Computed values

Within r²SCAN+rVV10, Cs$_6$SBr$_4$ in R$\bar{3}$c is found to have a magnitude of e²qQ/h at the S site of 0.194 MHz and a highest nuclear quadrupole resonance frequency of sulfur of 0.097 MHz.